{"formula": "zinc metasilicate (ZnSiO3)", "sg": "Imm2, no. 44", "case": "+2.4% uniaxial strain along [100]", "xc": "DFT-PBEsol", "maximum first-shell Zn–neighbour separation r_max [angstrom]": 2.020, "mean transverse strain ε_trans [%]": -0.516}
{"formula": "Zn7S6Se", "sg": "Imm2, no. 44", "case": "-1% biaxial strain in the (001) plane", "xc": "DFT-r2SCAN", "maximum first-shell Zn–neighbour separation r_max [angstrom]": 2.431, "perpendicular strain ε_⊥ along the (001) normal [%]": 1.143}
{"formula": "CdZn2Te3", "sg": "C2221", "case": "+0.75% biaxial strain in the (100) plane", "xc": "DFT-r2SCAN", "maximum first-shell Zn–neighbour separation r_max [angstrom]": 2.674, "perpendicular strain ε_⊥ along the (100) normal [%]": -0.885}
{"formula": "Hg2ZnTe3", "sg": "Imm2, no. 44", "xc": "DFT (LDA)", "maximum first-shell Zn–neighbour separation r_max [angstrom]": 2.627}
{"formula": "Sc2PtCdZn2", "sg": "Amm2, no. 38", "xc": "DFT-PBEsol", "maximum first-shell Zn–neighbour separation r_max [angstrom]": 3.125}
{"formula": "CdHg2Zn2Te5", "sg": "Imm2, no. 44", "xc": "DFT-PBEsol", "maximum first-shell Zn–neighbour separation r_max [angstrom]": 2.661}
{"formula": "Cd3ZnSSe3", "sg": "Pm, no. 6", "case": "+2.4% biaxial strain in the (001) plane", "xc": "DFT-PBE", "maximum first-shell Zn–neighbour separation r_max [angstrom]": 2.580, "perpendicular strain ε_⊥ along the (001) normal [%]": -2.304}
{"formula": "CdZnW2O8", "sg": "P2, no. 3", "case": "at 20 GPa", "xc": "DFT-PBEsol", "maximum first-shell Zn–neighbour separation r_max [angstrom]": 2.122, "volume strain ε_V [%]": -10.28}
{"formula": "MgZnO2", "sg": "Cm, no. 8", "case": "at 12 GPa", "xc": "DFT-PBEsol", "maximum first-shell Zn–neighbour separation r_max [angstrom]": 1.955, "volume strain ε_V [%]": -7.687}
{"formula": "HgZnSeTe", "sg": "P2, no. 3", "case": "-1.5% biaxial strain in the (001) plane", "xc": "DFT-PBEsol", "maximum first-shell Zn–neighbour separation r_max [angstrom]": 2.782, "perpendicular strain ε_⊥ along the (001) normal [%]": 1.431}
{"formula": "Ba2ZnBi2", "sg": "Ibam, no. 72", "xc": "DFT-PBE", "maximum first-shell Zn–neighbour separation r_max [angstrom]": 2.893}
{"formula": "H4MgZnO4", "sg": "C2/m, no. 12", "case": "-0.75% uniaxial strain along [010]", "xc": "PBE+D3(BJ)", "maximum first-shell Zn–neighbour separation r_max [angstrom]": 2.159, "mean transverse strain ε_trans [%]": 0.191}
{"formula": "NaY2Zn8In", "sg": "Pmm2, no. 25", "case": "-0.8% uniaxial strain along [001]", "xc": "DFT-PBE", "maximum first-shell Zn–neighbour separation r_max [angstrom]": 3.201, "mean transverse strain ε_trans [%]": 0.237}
{"formula": "MgZn2O3", "sg": "Cmc21, no. 36", "case": "-1% uniaxial strain along [010]", "xc": "DFT-PBEsol", "maximum first-shell Zn–neighbour separation r_max [angstrom]": 1.986, "mean transverse strain ε_trans [%]": 0.359}
{"formula": "Ag3Zn3Ge2", "sg": "Pmm2, no. 25", "case": "+2.4% biaxial strain in the (001) plane", "xc": "DFT-r2SCAN", "maximum first-shell Zn–neighbour separation r_max [angstrom]": 3.036, "perpendicular strain ε_⊥ along the (001) normal [%]": -3.363}
{"formula": "SrCaNi5Zn5", "sg": "Cmm2, no. 35", "xc": "DFT-PBE", "maximum first-shell Zn–neighbour separation r_max [angstrom]": 2.660}
{"formula": "Cd5ZnS5Se", "sg": "P2, no. 3", "case": "-1.5% uniaxial strain along [001]", "xc": "DFT-r2SCAN", "maximum first-shell Zn–neighbour separation r_max [angstrom]": 2.362, "mean transverse strain ε_trans [%]": 0.631}
{"formula": "MgZn3Te4", "sg": "Amm2, no. 38", "xc": "DFT-r2SCAN", "maximum first-shell Zn–neighbour separation r_max [angstrom]": 2.686}
{"formula": "β-NaFeO2-type zinc germanium nitride", "case": "+1.2% biaxial strain in the (001) plane", "xc": "DFT-PBE", "maximum first-shell Zn–neighbour separation r_max [angstrom]": 2.094, "perpendicular strain ε_⊥ along the (001) normal [%]": -0.548}
{"formula": "CoAgZn2", "sg": "P4/mmm", "case": "+1% biaxial strain in the (001) plane", "xc": "DFT-PBE", "remark": "doubtful", "maximum first-shell Zn–neighbour separation r_max [angstrom]": 2.893}
{"formula": "orthorhombic zinc silicon nitride", "sg": "Pna21, no. 33", "xc": "DFT-r2SCAN", "maximum first-shell Zn–neighbour separation r_max [angstrom]": 2.054}
{"formula": "ZnSnPAs", "sg": "I212121, no. 24", "case": "-3% biaxial strain in the (001) plane", "xc": "DFT-PBE", "maximum first-shell Zn–neighbour separation r_max [angstrom]": 2.469, "perpendicular strain ε_⊥ along the (001) normal [%]": 2.793}
{"formula": "MgZn3O4", "sg": "Pmm2", "xc": "DFT-PBE", "maximum first-shell Zn–neighbour separation r_max [angstrom]": 2.008}
{"formula": "Ba2ZnSb2", "sg": "Ibam, no. 72", "case": "+0.5% biaxial strain in the (001) plane", "xc": "DFT-PBEsol", "maximum first-shell Zn–neighbour separation r_max [angstrom]": 2.759, "perpendicular strain ε_⊥ along the (001) normal [%]": -0.209}
{"formula": "ζ-FeZn13", "case": "+0.8% biaxial strain in the (001) plane", "xc": "DFT-PBEsol", "maximum first-shell Zn–neighbour separation r_max [angstrom]": 3.088, "perpendicular strain ε_⊥ along the (001) normal [%]": -0.624}
{"formula": "ZnSn2GeO4", "sg": "Cm, no. 8", "case": "+2.4% biaxial strain in the (100) plane", "xc": "DFT-PBE", "maximum first-shell Zn–neighbour separation r_max [angstrom]": 2.073, "perpendicular strain ε_⊥ along the (100) normal [%]": -0.199}
{"formula": "MgCd2Zn2O5", "sg": "C2/m, no. 12", "case": "-1.5% uniaxial strain along [100]", "xc": "DFT-PBE", "maximum first-shell Zn–neighbour separation r_max [angstrom]": 2.329, "mean transverse strain ε_trans [%]": 0.547}
{"formula": "Cd2ZnTe3", "sg": "Cm, no. 8", "case": "+1% uniaxial strain along [001]", "xc": "DFT-PBE", "maximum first-shell Zn–neighbour separation r_max [angstrom]": 2.745, "mean transverse strain ε_trans [%]": -0.308}
{"formula": "ZnSnO3", "sg": "C2/m", "case": "-3% uniaxial strain along [001]", "xc": "DFT (LDA)", "maximum first-shell Zn–neighbour separation r_max [angstrom]": 1.977, "mean transverse strain ε_trans [%]": 0.881}
{"formula": "Zn2Te3O8", "sg": "C2/c", "case": "+1% biaxial strain in the (001) plane", "xc": "DFT-PBEsol", "maximum first-shell Zn–neighbour separation r_max [angstrom]": 2.183, "perpendicular strain ε_⊥ along the (001) normal [%]": -0.702}
{"formula": "Zn2GeSiN4", "sg": "Pc, no. 7", "case": "-1.5% biaxial strain in the (010) plane", "xc": "DFT-PBEsol", "maximum first-shell Zn–neighbour separation r_max [angstrom]": 2.031, "perpendicular strain ε_⊥ along the (010) normal [%]": 1.022}
{"formula": "Ni5AuZn6", "sg": "Pmmm, no. 47", "case": "+3% biaxial strain in the (100) plane", "xc": "DFT-PBEsol", "maximum first-shell Zn–neighbour separation r_max [angstrom]": 2.982, "perpendicular strain ε_⊥ along the (100) normal [%]": -4.701}